amorphous In2O3, O atom (bonded to 4 In; 2.76 Å from the defect) at an O vacancy holding one H (charge +1; as H on metal; the missing O was bonded to 3 In; nearest metals In at 2.0 Å, In at 2.2 Å, In at 2.5 Å, In at 3.2 Å and In at 3.7 Å) / r²SCAN (remark: such values missed their lab check; a learned potential made the glass) / ¹⁷O quadrupolar coupling constant C_Q -3.40 MHz / quadrupole asymmetry parameter η 0.58
dissociation of adsorbed SiI3CH3 into adsorbed SiI2CH3 and I on Cu(111) / RPBE//rev-vdW-DF2 / E_TS − E(gas-phase reactant) 0.82 eV